Computed values

| formula | space group | system | method | remark | calculated band gap [eV] | lab value |
|---|---|---|---|---|---|---|
| monoclinic Ge4SSe2Te | P2/m | under 4.5 GPa pressure | PBEsol | - | 0.00 | - |
| Ba2PH | P4/nmm | on the lattice of Ba2AsH | TASK | - | 1.85 | - |
| Mg4La4CdHg3In4 | P-43m | on the lattice of Mg4La4Zn3CdIn4 | r2SCAN | - | 0.00 | - |
| rhombohedral Ag9Al5In | R3 | - | HSE06 | - | 0.00 | - |
| monoclinic Ba2Bi2O7 | C2/m | (010) biaxial strain, ε = -1.2% | PBEsol | - | 0.97 | - |
| orthorhombic Pd3Au2AgPb2 | Amm2 | - | MS-B86bl | - | 0.00 | - |
| orthorhombic HfZr6In | Amm2 | uniaxially strained by -0.8% along [001] | HSE06 | - | 0.00 | - |
| trigonal Ir2Rh3Ag | P3m1 | using the Ir2Co3Ag cell parameters | PBEsol+SOC | - | 0.00 | - |
| trigonal Hf3S5Te | P3m1 | +3.6% biaxial strain parallel to (0001), zero out-of-plane strain | r²SCAN+D3(BJ) | doubtful: the gap is so narrow that the bands may be crossed or inverted | 0.10 | - |
| FeB-type manganese monoboride | - | +1.5% biaxial strain parallel to (010), zero out-of-plane strain | SCAN | - | 0.00 | unstrained MnB (Pnma): band gap = 0 eV (a metal, no gap) |
| rhombohedral AlB3As4 | R3m | uniaxially strained by +1% along [1-100] | HSE12 | - | 0.91 | - |
| tetragonal Hf2Co2Pt | P4/mbm | - | HSE06 | - | 0.00 | - |
| beta-cobalt metal | - | uniaxially strained by -1% along [001] | HSE06 | - | 0.00 | unstrained Co (A1, Fm-3m): band gap = 0 eV (metallic, no gap) |
| rhombohedral Cd2Hg3Te5 | R3m | - | PBEsol0 | doubtful: differences from other cells or methods may come from unequal k-meshes, smearings or other settings | 0.68 | - |
| orthorhombic Ti2Cu3Ni | Cmmm | using the Ti2Cu3Al cell parameters | HSE06 | - | 0.00 | - |
| triclinic C24H18N6 | P-1 | (010) biaxial strain, ε = +1.2% | Hartree-Fock | - | 5.42 | - |